the Ba-Mn-In compound BaMn2In2 in I4/mmm was studied in HSE, where its N(E) within ~0.2 eV of EF equals 0.571 states/eV per atom and its maximum spin magnetic moment on a single atom equals 4.554 Bohr magnetons. BaRu2SbP in I4mm (using the BaRu2AsP cell parameters) was studied in GGA-PBEsol, where its N(E) within ~0.2 eV of EF equals 0.396 states/eV per atom, its VRH shear modulus G equals 49.89 GPa, its Hill-averaged Young's modulus equals 129.7 GPa, its c11 equals 205.7 GPa, its c12 equals 115.2 GPa and its c13 equals 90.59 GPa.